Simulation summary

CdZn$_2$Ga$_2$O$_6$ in R3m was studied in PBEsol, where its density equals 6.135 g/cm³, its mean distance to the nearest neighbour equals 1.983 Å, its lattice constant a equals 3.233 Å, its lattice constant c equals 42.92 Å and its mean distance from the Ga site to its first shell of neighbours equals 2.011 Å.
CdF$_2$ in P4$_2$/mnm was studied in PBE, where its density equals 5.170 g/cm³, its mean distance to the nearest neighbour equals 2.260 Å, its lattice constant a equals 5.208 Å, its lattice constant c equals 3.562 Å and its mean distance from the Cd site to its 6 nearest neighbours equals 2.273 Å. Experiment gives CdF2 (Fm-3m) a density of 6.33 g/cm³ (298 K).